{"compound": "monoclinic Ni2Sb2Te5", "space_group": "#12", "method": "r²SCAN+rVV10", "E_form [eV/atom]": -0.16}
{"compound": "monoclinic Hg5GaP2O", "space_group": "#14", "method": "r²SCAN+rVV10", "ρ [g/cm^3]": 9.94, "decomposition energy ΔEd (compound minus competing phases) [meV per atom]": 104, "cohesive energy [eV/atom]": 2.23, "DOS(EF) [per eV per atom]": 0.12}
{"compound": "monoclinic NaReSiO6", "space_group": "#14", "method": "r2SCAN", "mean atomic volume [A^3/atom]": 14.6}
{"compound": "triclinic CuFe(CO3)2", "space_group": "#2", "method": "r²SCAN+U+rVV10", "ρ [g/cm^3]": 4.22, "decomposition energy ΔEd (compound minus competing phases) [meV per atom]": 3}